DFT results

## an O vacancy in a stack of amorphous Al2O3 between W(110) electrodes, 5.8 Å from the electrode's outer plane at interface 1, in the amorphous Al2O3, at a site bonded to 4 Al, 8.8×10¹³ per cm²
HSE06 results
remark: one site in one model; another charge is nearly as low
nearest Al-Al distance spanning the vacancy: 2.55 Å

## V_O in an amorphous-Al2O3 stack between TiN(001) electrodes, in a-Al2O3, 3.5 Å from the outermost atomic plane of the electrode at interface 2, coordinated by 3 Al, 8.6×10¹³ cm⁻²
HSE06 results
remark: one site in one model
nearest Al-Al distance spanning the vacancy: 2.59 Å